According to r²SCAN, Ta4Ir5Zn (P4/mmm) has a calculated band gap of 0.00 eV. According to r²SCAN, Au3BaIn2 (Cmcm) has a σ_abs/V for a small spherical nanoparticle in water at λ = 400–700 nm of 21 μm²/μm³ and a σ_abs/V for a small spherical nanoparticle in water at λ = 700–1350 nm of 4.9 μm²/μm³. According to r²SCAN, Au2BaIn2 (Pnma) has an elastic tensor component C44 of 26.8 GPa, an elastic tensor component C55 of 18.2 GPa and an elastic tensor component C66 of 12.9 GPa. At the r²SCAN+rVV10 level, AmCsTe2 (R-3m) shows a n(Cs 5p) per atom summed over filled states of 6.0, a centre of gravity of the occupied Cs 5p states with respect to the Fermi energy of -8.83 eV, a n(Am 6d) per atom summed over filled states of 1.9, a n(Am 5f) per atom summed over filled states of 6.5, a centre of gravity of the occupied Am 5f states with respect to the Fermi energy of -0.70 eV and a n(Te 5s) per atom summed over filled states of 1.7. According to r²SCAN+rVV10, MnTe3TlZr (Cmcm) has an average Bader volume per Tl atom of 29.6 Å3, an average Bader volume per Mn atom of 14.8 Å3, an average Bader volume per Zr atom of 15.9 Å3 and an average Bader volume per Te atom of 37.6 Å3. At the r²SCAN level, YCo2Ga2 (P4/nmm) shows a L* (CIELAB colour) of 80, a redness (a*) of -1, a CIE b* of 8 and a chroma (C*_ab) of 9. According to r²SCAN, O12ReTm6 (R-3) has an effective density of states in the valence band at 300 K of 1e+21 cm⁻³, a ΔE to next VB (same spin) of 1.74 eV and an energy distance to the opposite-spin VBM of 1.82 eV. According to r²SCAN, VRhGe (Pnma) has a n(V 3d) per atom summed over filled states of 3.8, a centre of gravity of the occupied V 3d states with respect to the Fermi energy of -1.52 eV, a n(Rh 4d) per atom summed over filled states of 8.4, a centre of gravity of the occupied Rh 4d states with respect to the Fermi energy of -3.01 eV, a n(Ge 4s) per atom summed over filled states of 1.4 and a centre of gravity of the occupied Ge 4s states with respect to the Fermi energy of -9.56 eV. According to r²SCAN, AsBi2Sc6 (P-62m) has a ⟨q_Bader⟩(Sc) of 1.15 e, a ⟨q_Bader⟩(Bi) of -2.13 e and a ⟨q_Bader⟩(As) of -2.63 e. At the r²SCAN+rVV10 level, Rb5Te3 (I4/m) shows a m_h (∥ ab) of 6.5 m_0 and a m_h* along c of 3.7 m_0. At the r²SCAN+U level, Ba6Co7F26 (Cm) shows an E_form of -3.22 eV atom⁻¹. According to r²SCAN+U+rVV10, Br6CoSn2 (C2/c) has a Co-site μ_spin magnitude (incl. SOC) of 2.61 μ_B. According to r²SCAN, Sr2AlGe3 (Fmmm) has an interband part of Im ε(ω) at a photon energy of 0.5 eV of 39, an interband part of Im ε(ω) at a photon energy of 0.75 eV of 33, an interband part of Im ε(ω) at a photon energy of 1 eV of 26, an interband part of Im ε(ω) at a photon energy of 1.25 eV of 15, an interband part of Im ε(ω) at a photon energy of 1.5 eV of 12 and an interband part of Im ε(ω) at a photon energy of 2 eV of 11. According to r²SCAN+rVV10, PuTe3Tl2 (C2/m) has a DOS at E_F of 0.61 per eV per atom. At the r²SCAN level, MgPd2Ta (P4/mmm) shows a V/N of 15.8 A^3/atom. According to r²SCAN+rVV10, Cl4GaSb2Te2 (P-1) has an energy above the ground-state hull of 0.0 meV/atom, a cohesive energy E_c of 2.94 eV atom⁻¹, a mass per unit volume of 4.31 g cm⁻³ and a formation energy per atom including spin-orbit coupling of -0.838 eV atom⁻¹.